Crystal, Space group, Method, Elastic constant (C44) [GPa], Elastic constant (C55) [GPa], Elastic constant (C66) [GPa], Elastic constant (C15) [GPa], Elastic constant (C25) [GPa], Elastic constant (C35) [GPa]
La-Cu-In compound La₈Cu₂In, C2/m, DFT-r2SCAN, 18.4, 8.9, 24.4, -1.9, -4.3, -1.8